First-principles data

Formula; Space group; Theory; Mean atomic volume [Å3/atom]
NiCoGe2; P4/mmm, no. 123; PBEsol; 12